Within r2SCAN ΔSCF on r2SCAN+rVV10 geometries, a surface W atom (bonded to 10 W, and to C of the adsorbate; level with the adsorbate-free surface's top heavy atom) beside intact adsorbed Ta(NMe2)5 on clean W(110) (adsorption density 0.88 nm⁻²) (remark: its lab check passed, but had no case like this; partly dissociated, with a bond stretched by over 18%; at best metastable, as a reacted form is lower) is found to have a W 4f7/2 core-level binding energy relative to EF (calibrated against one experimental peak) of 31.17 eV, a ΔEB(W 4f7/2) relative to the substrate line of -0.22 eV, a W 4f7/2 initial-state shift vs. the substrate line of -0.05 eV and a screening component of the substrate-referenced tungsten 4f7/2 binding-energy shift of -0.17 eV.